{"compound": "4H-SiC", "space_group": "P63mc", "system": "As on Si's site next to interstitial N, 4H polytype, charge +1, C1 symmetry, local vibrational mode: the highest of 4, mainly a stretch of C-N", "method": "r²SCAN", "harmonic vibrational frequency [cm⁻¹]": 1395, "harmonic wavenumber after ¹⁴N → ¹⁵N isotopic substitution at the defect N atom [cm⁻¹]": 1374, "harmonic frequency with ¹³C replacing one ¹²C atom 1.35 Å from the defect's N [cm⁻¹]": 1367}
{"compound": "Al3InAs4", "space_group": "P-43m", "system": "Sr_Al, alloy with an ordered atomic arrangement", "method": "r²SCAN", "unpaired-spin count for q = 0": 1, "unpaired-spin count for q = -1": 0.0}
{"compound": "the aqueous cleavage of the Si-H bond of Si(OSiH3)2(SiH3)-H (a cluster model of silicon's native oxide) by acid hydrolysis with H3O⁺", "system": "3 further explicit waters, etchant at 1 mol/L, direct path with no adduct", "method": "B3LYP-D4/C-PCM", "remark": "this method missed its lab check; probably too high, as the hydronium must stay beside the bond", "Gibbs free energy rise ΔG (25 °C, between the two barrier-defining points of ωB97M-V) [kJ/mol]": 129.7}
{"compound": "otherwise H-covered Si(001)-2×1", "system": "band of the antisymmetric deformation of CH3 bonded to Si (2 modes per cell) at the reacting site after the step SiH3CH3(g) → SiH3* + CH3* (at the two atoms of one dimer (bare Si and bare Si)), 2.4 nm² cell", "method": "GGA-PBEsol", "remark": "the product may have lower forms", "intensity-weighted band centre (harmonic) [cm⁻¹]": 1372}
{"compound": "reaction Al(CH3CH(CH2)CH3)2(MeCp)* → Al(CH3CH(CH2)CH3)(MeCp)* + CH3CH(CH2)CH3* on Al-terminated D023-ZrAl3(110)", "method": "RPBE//rev-vdW-DF2", "remark": "the reactant is unbound in this method, so this means little", "energy barrier for the surface reaction from the adsorbed initial state [eV]": 0.09}
{"compound": "hydroxylated hexagonal La2O3(0001), with 10.0 OH per nm²", "system": "reaction OH* + NH3 → NH2* + H2O (surface group's replacement), 1.20 nm² cell", "method": "ωB97M-V//r²SCAN+rVV10", "remark": "not checked against measurements; a higher saddle may lie on the way; a lower path may exist; the path ends above the lowest product, and the step's own rise may be far lower; the product isn't quite the equation's; the saddle covers only a later part of the step", "effective energy barrier including the desorption step (largest climb from any state to any later state) [eV]": 2.29}
{"compound": "unsupported 6-cation-layer ZrO2 (001) slab cleaved from the monoclinic P21/c phase", "system": "dopants in the second cation layer: 1 Y for Zr and 1 interstitial H in a bare 2×1 cell of 54 Å²", "method": "r²SCAN+rVV10", "remark": "not checked against measurements; the k-mesh can miss a band edge", "depth of the valence band maximum below the vacuum level of the face near the dopants [eV]": 7.81, "ionization energy (IE) on the side opposite the dopants [eV]": 8.12, "surface electron affinity on the side of the slab closer to the dopants [eV]": 3.57, "EEA at the face opposite the dopant side [eV]": 3.87, "calculated Eg (counting any surface states) [eV]": 4.25}
{"compound": "reaction hfac* + HI* → Hhfac* + I* on Cu(111)", "system": "Hhfac: hexafluoroacetylacetone (enol), hfac: hexafluoroacetylacetonate", "method": "harmonic transition-state theory on RPBE//rev-vdW-DF2", "remark": "the path may rise further; only an estimate, as no saddle converged", "common logarithm of the rate constant of the forward reaction in s⁻¹ per site, at 200 °C and unit coverages": 7.3, "common logarithm of the rate constant of the forward reaction in s⁻¹ per site, at 300 °C and unit coverages": 8.2, "common logarithm of the rate constant of the forward reaction in s⁻¹ per site, at 400 °C and unit coverages": 8.8, "log10(k_rev/s⁻¹) at 300 °C, per site at unit coverages": -5.3}
{"compound": "amorphous phase of InGaZnO4 (3 K/ps quench)", "system": "Ga atom (with a share of the trapped electrons; neighbours O at 1.90, 1.98 and 1.98 Å; nearest metal Zn at 2.42 Å; 1.75 Å from the defect) at an O vacancy with one H 2.2 Å away (charge -1; as H on metal; the missing O was bonded to 1 In, 1 Ga and 2 Zn; the metals nearest to the vacant site are Ga at 1.7 Å, Zn at 1.8 Å, Zn at 2.3 Å, In at 2.4 Å and Zn at 2.9 Å)", "method": "HSE06 ΔSCF on r²SCAN geometries", "remark": "not checked against measurements; a learned potential made the glass; metals trap two of the electrons, and in HSE06 such forms are almost never as stable as charge +1; without the cell's charged background, about 0.2 eV higher per unit of positive charge", "Ga 2p binding energy relative to the average for gallium in the defect-free film [eV]": -0.33}
{"compound": "amorphous In2O3", "system": "O atom (bonded to 4 In; 3.26 Å from the defect) at an O vacancy holding one H (charge +1; as H on metal; the missing O was bonded to 4 In; nearest metals In at 2.3 Å, In at 2.4 Å, In at 2.5 Å, In at 2.6 Å and In at 3.5 Å)", "method": "LAK on r²SCAN geometries", "remark": "such values missed their lab check; a learned potential made the glass", "oxygen-17 quadrupolar coupling C_Q [MHz]": -0.71}
{"compound": "bare TiN(100) surface", "system": "ordered monolayer of the amine C10H6F17N (R-NH2 → RNH2*, R = 1H,1H,2H,2H-perfluorodecyl), packing density 3.2 molecules/nm², 2 per supercell", "method": "rev-vdW-DF2", "remark": "this kind of calculation missed its lab check; such changes were mostly too negative", "WF shift vs. uncoated substrate [eV]": -0.40}
{"compound": "pristine (10-10) facet of hexagonal wurtzite ZnO", "system": "etch step *ZnF + HF(g) → *ZnF-F + H (on 1 O), where F is shared with Zn (HF splitting its H-F bond; once the site has reacted with 1 HF), simulation box with 1.34 nm² in-plane area", "method": "r²SCAN+rVV10", "outward dipole moment of the cell with the products adsorbed, relative to the unreacted surface [e Å]": -0.09}
{"compound": "GaN (gallium(III) nitride)", "system": "In_Ga-F_N pair, charge +1, spin 1/2, about Cs symmetry, nucleus: Ga with 4 N at 1.93 to 1.99 Å, 5.23 Å from the atom with the most spin", "method": "DD-PBE0 on HSE06 geometries", "remark": "this charge is never the stable one; the isotropic part lacks core polarization", "isotropic hf interaction constant a of ⁶⁹Ga [MHz]": 25.3, "dipolar hyperfine coupling T(⁶⁹Ga) (A∥ = A_iso + 2T) [MHz]": 1.59}
{"compound": "Ta2AlC", "space_group": "P63/mmc", "system": "B trapped at a vacancy of C, B next to 6 Ta", "method": "r²SCAN", "lowest of the three local vibrational mode energies of B (host atoms fixed) [meV]": 84, "second-lowest of the three local vibrational mode energies of B (host atoms fixed) [meV]": 92, "highest vibrational mode energy ħω of B (host atoms fixed) [meV]": 92}
{"compound": "substitutional C on an O site with added H near the amorphous HfO2/amorphous In3GaZn2O8 interface", "system": "0.5 angstroms inside the In3GaZn2O8 (amorphous) from interface 1", "method": "TASK", "remark": "one site in one model; a metastable level in HSE06; the glass itself may hold the carrier; the same calculation in HSE06 missed its lab check", "+2/+1 trap level above the valence band edge of amorphous In3GaZn2O8 [eV]": 1.26, "+1/0 trap level above the valence band edge of amorphous In3GaZn2O8 [eV]": 1.19, "0/-1 trap level above the valence band edge of amorphous In3GaZn2O8 [eV]": 1.14}
{"compound": "reactant complex of the gas-phase abstraction Nb((CH3)3CN)(N(CH3)2)3 + OH → Nb(CH3C(CH2)(CH3)N)(N(CH3)2)3 + H2O", "system": "S = 1/2", "method": "ωB97X-D3(BJ)", "d(C–H) for the bond broken by the reaction [angstrom]": 1.10, "C-H Mayer bond order (bond broken by the reaction)": 0.96, "O–H distance (bond formed in the reaction) [angstrom]": 3.74, "Mayer bond order of the new O–H bond made by the reaction": 0.00}